First-principles data

Crystal & Case & Method & Remark & Result \\
\hline
(101) face of alpha-cristobalite (SiO2) bearing 4.9 silicon-bonded CH3 groups per square nanometer & F atom (bonded to Si of the surface) of reacted NF3 (split into CH3F2N (with CH3 from the slab, with no bond to the surface) and F (on Si)), coverage 0.61 per nm² & HSE06 ΔSCF on r²SCAN+rVV10 geometries & not checked against measurements; other products may be lower & core-level F 1s binding-energy shift (relative to F bonded to N in gaseous NF3) -3.34 eV \\
hydroxylated (-111) surface of monoclinic HfO2 with 2.3 terminal and 2.3 bridging OH groups per nm² & F atom (bonded to Hf of the surface) of reacted ClF3 (split into ClF2 (on Hf) and F (on Hf)), coverage 0.76 per nm² & PBEsol ΔSCF on r²SCAN+rVV10 geometries & not checked against measurements; other products may be lower & core-level F 1s binding-energy shift (relative to F bonded to Cl in gaseous ClF3, the mean over its unlike such atoms) -4.16 eV \\